DFT results

* freestanding anatase (I41/amd) TiO2 (101) slab with 4 cation layers, 2×1 supercell, on each face 1 × (3 O → 2 N) per 39 Å²: r2SCAN+rVV10 (remark: not checked against measurements; these methods wrongly put other TiO2 phases below rutile) energy relative to the bulk rutile (P42/mnm) phase and free NH3 and H2O at 0 K 893.5 meV per cation, energy of the crystal that it was cut from relative to the bulk rutile (P42/mnm) phase -4.3 meV per cation